DFT results

Compound & Space group & Case & Functional & Remark & Formation energy per atom [eV/atom] & experiment \\
\hline
Co$_4$V$_3$TiSi$_4$ & Pm & - & DFT-PBE & doubtful: it includes the strain energy of another functional's geometry & -0.63 & - \\
PtTaTe$_4$ & P2/m & - & r²SCAN+rVV10 & doubtful: it includes the strain energy of another functional's geometry & -0.27 & - \\
RuTiBa$_2$O$_6$ & Fm-3m & - & DFT-PBE & - & -2.45 & - \\
MoW$_2$N$_3$ & P-6m2 & - & DFT-PBE & doubtful: it includes the strain energy of another functional's geometry & -0.18 & - \\
TiCa$_3$O$_5$ & I4/mcm & - & MACE-MPA-0 (machine-learned potential) & - & -3.08 & - \\
Ga$_2$Ag$_3$Fe$_3$ & Pmmm & - & DFT-PBE & - & 0.15 & - \\
ZrWNb$_2$Se$_8$ & Imm2 & - & PBE+D3(BJ) & - & -0.82 & - \\
Sn4STe7 & P3m1 & - & DFT (LDA) & doubtful: it includes the strain energy of another functional's geometry & -0.08 & - \\
YTlGe & Cmcm & - & vdW-DF-cx & doubtful: it includes the strain energy of another functional's geometry & -0.47 & - \\
ordered NbS$_{0.75}$Te$_{1.25}$ & Pm & - & DFT (r2SCAN) & doubtful: it includes the strain energy of another functional's geometry & -0.75 & - \\
Sn$_3$Si$_2$C$_3$ & P3m1 & - & DFT (r2SCAN) & doubtful: it includes the strain energy of another functional's geometry & 0.64 & - \\
SnRuSr$_2$O$_6$ & I4/m & - & DFT (r2SCAN) & doubtful: it includes the strain energy of another functional's geometry & -2.22 & - \\
Ti$_3$WO$_8$ & C2/m & - & DFT-PBE & - & -2.73 & - \\
W3TaS2Se6 & P3m1 & - & PBE+D3(BJ) & - & -0.70 & - \\
infinite-layer SrCuO2 & P4/mmm & - & DFT-PBEsol & - & -1.81 & - \\
ordered Zr$_{0.5}$Ti$_{0.5}$Ge & Pmma & - & DFT-PBE & - & -0.52 & - \\
K2Co2Ta4O13 & C2/m & - & PBE+U & - & -2.84 & - \\
TaSTe & P-6m2 & - & r²SCAN+D3(BJ) & - & -0.76 & - \\
ordered CdS$_{0.5}$Se$_{0.5}$ & P-4m2 & - & DFT-PBE & - & -0.62 & - \\
Mn$_2$BaB$_2$O$_6$ & I4/mcm & - & PBE+U & - & -2.62 & - \\
IrYC$_2$ & Amm2 & - & PET-OMat-S (machine-learned potential) & - & -0.35 & - \\
ordered Al$_{0.125}$Sc$_{0.125}$Ga$_{0.75}$N & C2/m & - & DFT (r2SCAN) & - & -0.56 & - \\
silicon carbide & P6$_3$/mmc & - & rev-vdW-DF2 & - & 0.26 & SiC (3C, F-43m): formation enthalpy = -62.7 kJ/mol (298 K) \\
Ga$_2$InYO$_6$ & R3 & - & DFT-PBEsol & - & -2.23 & - \\
Ti$_2$LaKO$_6$ & P4/mmm & - & DFT (LDA) & - & -3.50 & - \\
RhNi3CuAl5 & P4mm & - & DFT-PBEsol & - & -0.67 & - \\
aluminum niobate & P2$_1$/c & - & SevenNet-l3i5 (machine-learned potential) & - & -2.52 & - \\
ordered Cd$_{0.2}$Zn$_{0.8}$Se & I-4m2 & - & PET-OMAD-S (machine-learned potential) & - & -0.64 & - \\
HfSSe & - & two-dimensional structure & r²SCAN+SOC & - & -1.45 & - \\
FeCo & R-3m & - & DFT-PBEsol & - & 0.05 & - \\
RuCoGeSi & P4mm & - & PET-OMat-S (machine-learned potential) & - & -0.19 & - \\
zircon-type YAsO4 & I41/amd & - & DFT (r2SCAN) & doubtful: it includes the strain energy of another functional's geometry & -2.65 & - \\